DFT results

We ran HSE06 on BaZnGa (P-6m2, No. 187) and found that its elastic stiffness coefficient c13 is 20.10 GPa, its elastic stiffness coefficient c33 is 50.56 GPa, its elastic stiffness coefficient c44 is 13.93 GPa, its Poisson's ratio (Hill) is 0.339, its longitudinal sound velocity v_l (polycrystalline) is 3.070 km/s and its shear sound speed (polycrystalline) is 1.516 km/s. When InPS (P2₁/m, No. 11) is calculated with r2SCAN (remark: without LO-TO splitting), the highest phonon wavenumber at q = 0 (without LO–TO splitting) is 391 cm^-1. When CsRbGeBr2Cl2 (I4mm) is calculated with PBEsol, the bulk modulus is 19 GPa. We ran HSE06 on AlIn₃Se₄ (Pm-3m, No. 221) (at the lattice parameters of AlIn₃Te₄) and found that its calculated energy band gap is 0.00 eV.